Computed values

Q: What does HSE06@PBE give for monoclinic LiCa₄GaAs₄ (space group Cm) (+2.4% axial strain in the [001] direction)?
A: The calculated smallest direct gap is 0.818 eV.

Task: estimate the PET-MAD-S 1.6+D3(BJ) (machine-learned potential) result for trigonal InGaP₂ (space group P3m1).
Answer: energy of formation -0.39 eV per atom

Task: estimate the SevenNet-0 (machine-learned potential) result for LaPb2NbO6 (space group P4/mmm).
Answer: volume 16.5 Å³ per atom

Q: What does AM05 give for NaLi2CuO2 (space group I4mm) (remark: doubtful)?
A: The hole mass (harmonic mean over directions) is 2.198 m_e.